| Compound | Symmetry | Method | Average electron effective mass [m0] |
|---|---|---|---|
| Ba4SbCl5 | Immm, No. 71 | vdW-DF-C09 | 0.40 |